DFT results

CuPt-ordered InAlP2 (R3m), (11-20) surface, 4.0 Å film by PBE+D3 (remark: doubtful: it includes the strain energy of another functional's geometry) -> γ_surf 0.74 J/m2
SnSi2CGe2 (100) (Imm2, #44), 3.8 Å thick film by r²SCAN+rVV10 (remark: doubtful: it includes the strain energy of another functional's geometry) -> γ_surf 1.07 J/m2
TaW3Ag (010) (Cm, #8), 9.1 Å thick film by PBEsol -> γ_surf 2.71 J/m2
InAgTe2 (100) (P-42_1m, #113), 3.7 Å thick film by r2SCAN (remark: doubtful: it includes the strain energy of another functional's geometry) -> γ_surf 0.27 J/m2
cubic rubidium borohydride (001) (F-43m, #216), 13.9 Å thick film by PBEsol -> γ_surf 0.12 J/m2
Ga3Al2PSb4 (100) (Imm2, #44), 8.5 Å thick film by PBE (remark: doubtful: it includes the strain energy of another functional's geometry) -> γ_surf 0.49 J/m2
MgZn2S3 (P3m1), (11-20) surface, 5.8 Å film by PBEsol -> γ_surf 0.58 J/m2
hcp silver (0001) (P6_3/mmc, #194), 7.3 Å thick film by PET-OMAD-S (machine-learned potential) -> γ_surf 0.98 J/m2 [observed: Ag (Fm-3m): mean surface energy = 1.14 J/m² (crystal-vapor)]
MgGeN2 (magnesium germanium nitride) (P3m1, #156), (11-20) facet, 6.4 Å thick film by PBEsol -> γ_surf 1.24 J/m2
BaSrHf2O6 (100) (I-42m, #121), 5.8 Å thick film by PBEsol -> γ_surf 1.13 J/m2
CdSb4 (001) (P2_1/c, #14), 18.1 Å thick film by RPBE (remark: doubtful: it includes the strain energy of another functional's geometry) -> γ_surf 0.23 J/m2
tetragonal scheelite BiVO4 (I41/a), (001) surface, 5.8 Å film by PBE+U -> γ_surf 0.40 J/m2